DFT results

formula; symmetry; case; theory; remark; result; experiment
Hf2TiGeO8; No. 65; -; MACE-MPA-0 (machine-learned potential); -; "polycrystalline shear modulus in the Voigt-Reuss-Hill approximation 98.18 GPa; Hill Young's modulus EH 253.0 GPa; Poisson's ratio (Voigt–Reuss–Hill average) 0.288; polycrystalline longitudinal sound velocity 6.719 km s⁻¹; transverse sound velocity vt of the polycrystalline aggregate 3.664 km s⁻¹; Debye characteristic temperature from elastic data 539.7 K"; -
MgAl2P2; No. 194; -; PET-OMAD-S (machine-learned potential); -; "polycrystalline shear modulus in the Voigt-Reuss-Hill approximation 38.80 GPa; Hill Young's modulus EH 98.45 GPa; second-order elastic constant C11 136.4 GPa; second-order elastic constant C12 39.66 GPa; second-order elastic constant C13 38.29 GPa; second-order elastic constant C33 133.5 GPa"; -
Co2Ni3PtGe6; No. 6; -; MACE-MPA-0 (machine-learned potential); -; "polycrystalline shear modulus in the Voigt-Reuss-Hill approximation 38.22 GPa; Hill Young's modulus EH 104.9 GPa; Poisson's ratio (Voigt–Reuss–Hill average) 0.372; polycrystalline longitudinal sound velocity 4.491 km s⁻¹; transverse sound velocity vt of the polycrystalline aggregate 2.025 km s⁻¹; Debye characteristic temperature from elastic data 283.9 K"; -
CoTeBr; No. 156; -; rev-vdW-DF2; -; "polycrystalline shear modulus in the Voigt-Reuss-Hill approximation 16.41 GPa; Hill Young's modulus EH 42.31 GPa; second-order elastic constant C11 108.8 GPa; second-order elastic constant C12 35.95 GPa; second-order elastic constant C13 15.04 GPa"; -
BaCdBiH; P4/nmm; on the lattice of BaCdBiF; SevenNet-l3i5 (machine-learned potential); -; "polycrystalline shear modulus in the Voigt-Reuss-Hill approximation 4.86 GPa; Hill Young's modulus EH 13.90 GPa; second-order elastic constant C11 62.48 GPa; second-order elastic constant C12 31.80 GPa; second-order elastic constant C13 25.01 GPa; second-order elastic constant C33 31.61 GPa"; -
Ru5Mn3; No. 139; -; MACE-MPA-0 (machine-learned potential); not the ground state; "polycrystalline shear modulus in the Voigt-Reuss-Hill approximation 121.7 GPa; Hill Young's modulus EH 305.2 GPa; second-order elastic constant C11 317.4 GPa; second-order elastic constant C12 118.2 GPa; second-order elastic constant C13 166.8 GPa; second-order elastic constant C33 330.5 GPa"; -
MnFe2Sn3; No. 65; -; PET-OMat-S (machine-learned potential); -; "polycrystalline shear modulus in the Voigt-Reuss-Hill approximation 53.87 GPa; Hill Young's modulus EH 131.4 GPa; Poisson's ratio (Voigt–Reuss–Hill average) 0.220; polycrystalline longitudinal sound velocity 4.368 km s⁻¹; transverse sound velocity vt of the polycrystalline aggregate 2.618 km s⁻¹; Debye characteristic temperature from elastic data 326.6 K"; -
Ti6PtAl2; P-62m; -; MACE-MPA-0 (machine-learned potential); -; "polycrystalline shear modulus in the Voigt-Reuss-Hill approximation 46.70 GPa; Hill Young's modulus EH 125.5 GPa; second-order elastic constant C11 211.0 GPa; second-order elastic constant C12 115.4 GPa; second-order elastic constant C13 112.8 GPa; second-order elastic constant C33 139.5 GPa"; -
Sc4AsTe2Se; No. 139; -; MACE-MPA-0 (machine-learned potential); -; "polycrystalline shear modulus in the Voigt-Reuss-Hill approximation 34.47 GPa; Hill Young's modulus EH 87.95 GPa; second-order elastic constant C11 163.5 GPa; second-order elastic constant C12 21.66 GPa; second-order elastic constant C13 28.16 GPa; second-order elastic constant C33 112.6 GPa"; -
Ba3NbO5; Immm; -; MACE-MPA-0 (machine-learned potential); -; "polycrystalline shear modulus in the Voigt-Reuss-Hill approximation 24.24 GPa; Hill Young's modulus EH 63.65 GPa; Poisson's ratio (Voigt–Reuss–Hill average) 0.313; polycrystalline longitudinal sound velocity 3.903 km s⁻¹; transverse sound velocity vt of the polycrystalline aggregate 2.036 km s⁻¹; Debye characteristic temperature from elastic data 256.6 K"; -
D022 zirconium trialuminide; No. 139; -; PET-OMat-S (machine-learned potential); -; "polycrystalline shear modulus in the Voigt-Reuss-Hill approximation 84.33 GPa; Hill Young's modulus EH 197.5 GPa; second-order elastic constant C11 196.4 GPa; second-order elastic constant C12 81.43 GPa; second-order elastic constant C13 38.03 GPa; second-order elastic constant C33 196.2 GPa"; ZrAl3 (phase not stated): Young's modulus = 196 GPa (phase of the measured sample not explicitly stated)
V2Mn3CoSi2; No. 160; -; DFT (PBEsol); -; "polycrystalline shear modulus in the Voigt-Reuss-Hill approximation 147.0 GPa; Hill Young's modulus EH 373.3 GPa; second-order elastic constant C11 466.3 GPa; second-order elastic constant C12 173.9 GPa; second-order elastic constant C13 170.4 GPa; second-order elastic constant C33 469.8 GPa"; -
SrVCoP2; I-4m2; -; MACE-MPA-0 (machine-learned potential); -; "polycrystalline shear modulus in the Voigt-Reuss-Hill approximation 31.43 GPa; Hill Young's modulus EH 81.98 GPa; second-order elastic constant C11 127.9 GPa; second-order elastic constant C12 46.44 GPa; second-order elastic constant C13 50.27 GPa; second-order elastic constant C33 86.85 GPa"; -
Be2Sn2P3Bi; No. 5; -; DFT (r2SCAN); -; "polycrystalline shear modulus in the Voigt-Reuss-Hill approximation 45.71 GPa; Hill Young's modulus EH 112.1 GPa; Poisson's ratio (Voigt–Reuss–Hill average) 0.226; polycrystalline longitudinal sound velocity 4.976 km s⁻¹; transverse sound velocity vt of the polycrystalline aggregate 2.961 km s⁻¹"; -
MgBeZn4Se6; P3m1; -; SevenNet-0 (machine-learned potential); -; "polycrystalline shear modulus in the Voigt-Reuss-Hill approximation 22.86 GPa; Hill Young's modulus EH 60.72 GPa; second-order elastic constant C11 94.17 GPa; second-order elastic constant C12 44.26 GPa; second-order elastic constant C13 37.07 GPa; second-order elastic constant C33 104.1 GPa"; -
Ta2TiCo9; R3m; -; EAM (force field); -; "polycrystalline shear modulus in the Voigt-Reuss-Hill approximation 68.24 GPa; Hill Young's modulus EH 183.3 GPa; second-order elastic constant C11 299.3 GPa; second-order elastic constant C12 161.6 GPa; second-order elastic constant C13 129.7 GPa; second-order elastic constant C33 307.6 GPa"; -
Fe5PtPd3Ni; No. 99; -; SevenNet-l3i5 (machine-learned potential); -; "polycrystalline shear modulus in the Voigt-Reuss-Hill approximation 48.86 GPa; Hill Young's modulus EH 130.4 GPa; second-order elastic constant C11 184.4 GPa; second-order elastic constant C12 62.27 GPa; second-order elastic constant C13 129.4 GPa; second-order elastic constant C33 251.0 GPa"; -
HfNbO4; No. 119; -; SevenNet-0 (machine-learned potential); -; "polycrystalline shear modulus in the Voigt-Reuss-Hill approximation 26.83 GPa; Hill Young's modulus EH 76.10 GPa; second-order elastic constant C11 268.1 GPa; second-order elastic constant C12 179.6 GPa; second-order elastic constant C13 115.9 GPa; second-order elastic constant C33 150.4 GPa"; -
NaSnH; No. 11; -; DFT (r2SCAN); -; "polycrystalline shear modulus in the Voigt-Reuss-Hill approximation 13.74 GPa; Hill Young's modulus EH 33.89 GPa; Poisson's ratio (Voigt–Reuss–Hill average) 0.234; polycrystalline longitudinal sound velocity 3.283 km s⁻¹; transverse sound velocity vt of the polycrystalline aggregate 1.935 km s⁻¹; Debye characteristic temperature from elastic data 229.5 K"; -
Zn2VSe4; No. 82; -; MACE-MPA-0 (machine-learned potential); -; "polycrystalline shear modulus in the Voigt-Reuss-Hill approximation 15.79 GPa; Hill Young's modulus EH 40.21 GPa; second-order elastic constant C11 42.80 GPa; second-order elastic constant C12 21.43 GPa; second-order elastic constant C13 22.19 GPa; second-order elastic constant C33 49.48 GPa"; -
LaGeNbO6; No. 163; -; SevenNet-l3i5 (machine-learned potential); -; "polycrystalline shear modulus in the Voigt-Reuss-Hill approximation 51.76 GPa; Hill Young's modulus EH 137.7 GPa; second-order elastic constant C11 243.0 GPa; second-order elastic constant C12 120.6 GPa; second-order elastic constant C13 89.99 GPa; second-order elastic constant C33 165.9 GPa"; -
Cd4SeSPo2; No. 39; -; PET-MAD-S 1.6 (machine-learned potential); -; "polycrystalline shear modulus in the Voigt-Reuss-Hill approximation 13.48 GPa; Hill Young's modulus EH 36.60 GPa; Γ-point frequency of the computational cell's topmost phonon branch 251.3 cm-1; energy relative to the ordered I-4 structure 0.716 meV per atom; Poisson's ratio (Voigt–Reuss–Hill average) 0.358; polycrystalline longitudinal sound velocity 3.103 km s⁻¹"; -
HfMnRhFe; No. 216; -; PET-OMat-S (machine-learned potential); doubtful: the cell is unstable against strain in DFT; "polycrystalline shear modulus in the Voigt-Reuss-Hill approximation 57.27 GPa; Hill Young's modulus EH 152.4 GPa; second-order elastic constant C11 201.4 GPa; second-order elastic constant C12 123.8 GPa; second-order elastic constant C44 74.32 GPa; Poisson's ratio (Voigt–Reuss–Hill average) 0.330"; -
CsHgAlP2; No. 12; -; PET-MAD-S 1.6 (machine-learned potential); -; "polycrystalline shear modulus in the Voigt-Reuss-Hill approximation 7.50 GPa; Hill Young's modulus EH 20.54 GPa; Poisson's ratio (Voigt–Reuss–Hill average) 0.370; polycrystalline longitudinal sound velocity 2.725 km s⁻¹; transverse sound velocity vt of the polycrystalline aggregate 1.238 km s⁻¹; Debye characteristic temperature from elastic data 135.8 K"; -